Calculated properties

[r2SCAN meta-GGA] O at an interstitial site near the interface between (001)-oriented bixbyite In2O3 and an amorphous Al2O3 overlayer, d = 1.9 Å from interface 2 into a-Al2O3, first shell: 2 Al / 1 In (charge +2), 4 Al (charge -2) (remark: one site in one model; the glass itself may hold the carrier; the defect moves or rebonds away from this site; the same calculation in HSE06 missed its lab check): thermodynamic charge transition level ε(0/-2) above the valence-band maximum of bixbyite In2O3 = 1.64 eV